aqueous [Pb(C3H4N2)(OH)(H2O)2]⁺, seesaw, singlet, ligand bound by 1 ring N, protonated at ring N; ligand, in any protonation state: imidazole / B3LYP-D4/C-PCM with 12 explicit outer waters / average Pb–N bond distance to the ligand ring: 2.452 Å / average Pb–O distance to the hydroxo ligands: 2.269 Å / mean bond length ⟨Pb–O_w⟩: 2.609 Å / H-bond count with outer waters (solute as donor): 6 / number of H-bonds accepted from outer-shell waters: 3